First-principles data

Compound & System & Method & Remark & Result \\
\hline
Nb_Hf near the a-HfO$_2$/a-SiO$_2$ interface & within a-HfO$_2$, 0.2 Å beyond interface 2, first shell of 7 O & HSE06 & one site in one model; a metastable level; the glass itself may hold the carrier; not converged with the cell's size; this method missed its lab check & E$_t$ − E$_v$ (-1/-2), a-HfO$_2$ 4.74 eV; E$_C$ − E$_t$ (-1/-2, a-HfO$_2$) 0.81 eV; E$_t$ − E$_v$ (-1/-2), a-SiO$_2$ 5.21 eV; E$_C$ − E$_t$ (-1/-2, a-SiO$_2$) 2.26 eV \\
V_O–H complex near the a-HfO$_2$/a-Al$_2$O$_3$ interface & a-Al$_2$O$_3$ side of interface 1, d = 0.9 Å & TASK & one site in one model; the passivant doesn't stay bonded at the defect; a nearby site is lower; a lower state of another sort isn't counted; includes a wider rearrangement of the stack; its depth differs with its charge; the same calculation in HSE06 missed its lab check & E$_t$ − E$_v$ (+3/+1), a-HfO$_2$ 1.63 eV \\
an O vacancy near the interface of HfO2 on GaAs(110) & 0.8 Å into the amorphous HfO2 from interface 1, the upper (110) face of GaAs against HfO2, at a site bonded to 1 Ga + 2 Hf & HSE06 & one site in one model; one charge is only metastable; a lower structure may be missing; this method missed its lab check & E$_t$ − E$_v$ (+2/0), a-HfO$_2$ 3.26 eV; E$_C$ − E$_t$ (+2/0, a-HfO$_2$) 2.29 eV \\